First-principles data

compound  case  functional  remark  log10 of the forward rate constant in s⁻¹ (200 °C)  log10 of the forward rate constant in s⁻¹ (300 °C)  log10 of the forward rate constant in s⁻¹ (400 °C)
dissociation of adsorbed CH3CH(CH3)OH into adsorbed CH3CH(CH3)O and H on Cl-precovered Rh(111) (6.0 Cl atoms per nm²)  surface cell area 1.01 nm²  harmonic transition-state theory on optB88-vdW//rev-vdW-DF2  the same calculation in rev-vdW-DF2 missed its lab check on clean surfaces' barriers; may be too fast, as any rise to the separated fragments isn't counted  1.8  3.7  5.0